First-principles data

RhZnSi2 in P4/nmm, no. 129 / mBEEF (remark: doubtful: it includes the strain energy of another functional's geometry) / formation energy: -0.24 eV/atom
Ti3C2As in P63/mmc, -3% biaxial strain in the (10-10) plane, other dimensions held / r²SCAN+D3(BJ) / density of states within about 0.4 eV of the Fermi level: 0.374 states/eV per atom / energy relative to the unstrained cell: 34.42 meV/atom / mean in-plane stress, positive in tension: -16.68 GPa
Pt2AgAuGa4 in Pm / PBEsol / lattice constant a: 5.841 Å / lattice constant b: 3.489 Å / lattice constant c: 6.450 Å / density: 12.30 g/cm³ / mean distance to the nearest neighbour: 2.530 Å / β of the conventional cell: 90.11 °
Be8HfNb3 in Fmmm / PBEsol+SOC / volume: 11.7 Å³/atom
CuBaPS4 in I-4, no. 82 / PBEsol / volume: 25.2 Å³/atom
YZrSbO6 in P-31m / MACE-MPA-0 (machine-learned potential) / bulk modulus: 113 GPa
PtZr2S6 in P-31m, no. 162, -1% biaxial strain in the (0001) plane / HSE06+D3 / onset of strong absorption (10 per μm): 2.284 eV / reflectance at 589 nm: 32.77 % / refractive index at 589 nm: 3.677 / extinction coefficient at 589 nm: 0.048 / refractive index at 193 nm: 2.083 / extinction coefficient at 193 nm: 1.738
Sr4SeTe3 in Cmmm / LDA / elastic Debye temperature: 232.7 K
Mo2WS2Te4 in P3m1, no. 156 / rev-vdW-DF2 / volume: 23.3 Å³/atom
BTe3O3F15 in P63/m, -3% biaxial strain in the (0001) plane / HSE06+D3 / electron effective mass: 1.05 m_e
MoCrNb4B4 in P4/m, no. 83 / PBEsol / volume: 11.6 Å³/atom
MnPtO2 in R-3m, no. 166 / SevenNet-0 (machine-learned potential) (remark: without LO-TO splitting) / highest zone-center phonon: 570 cm-1
C6H11AuCl2S3 in P212121, no. 19 / HSE06+D3 / electron effective mass: 2.19 m_e
Pt2Co in Immm, no. 71, spins parallel / AM05 / magnetic moment: 0.88 μB/atom
NaMoF6 in Fm-3m / r²SCAN (remark: doubtful: the average over energy may be far from the value at the Fermi level itself, and can even change the other way) / density of states within about 0.2 eV of the Fermi level: 0.974 states/eV per atom
Mo2ZrSe8 in P-3m1, no. 164 / rVV10 (remark: doubtful: the gap is so narrow that the bands may be inverted) / electron effective mass: 0.62 m_e